{"formula": "DyPbTlBr6", "sg": "P-31c, #163", "xc": "r2SCAN+rVV10", "me* [m₀]": 1.50}
{"formula": "calcium zirconium borate (CaZr(BO3)2)", "sg": "R-3, #148", "xc": "r2SCAN meta-GGA", "me* [m₀]": 2.20}
{"formula": "GaSrF5", "sg": "P2_12_12_1, #19", "xc": "r2SCAN meta-GGA", "me* [m₀]": 0.58}
{"formula": "CoFe3(PO4)4", "sg": "Pm", "xc": "r2SCAN+U", "me* [m₀]": 17.00}
{"formula": "NaLi2PSe4", "sg": "I-42m", "xc": "r2SCAN meta-GGA", "me* [m₀]": 0.57}
{"formula": "PuScRb2O6", "sg": "Fm-3m, #225", "xc": "r2SCAN meta-GGA", "me* [m₀]": 8.60}
{"formula": "silver indium diphosphate (AgInP2O7)", "sg": "P2_1/c, #14", "xc": "r2SCAN meta-GGA", "me* [m₀]": 0.47}
{"formula": "Cd2MgP2", "sg": "P-3m1, #164", "xc": "r2SCAN meta-GGA", "me* [m₀]": 0.23}
{"formula": "PbYInBr6", "sg": "P-31c", "xc": "r2SCAN+rVV10", "me* [m₀]": 1.80}
{"formula": "BaCu2F8", "sg": "P-1", "xc": "r2SCAN meta-GGA", "me* [m₀]": 6.10}
{"formula": "Ga2MgH2F6", "sg": "P-3m1, #164", "xc": "r2SCAN+rVV10", "me* [m₀]": 0.71}
{"formula": "CsAg2BrCl2", "sg": "P21/m", "xc": "r2SCAN+rVV10", "me* [m₀]": 0.50}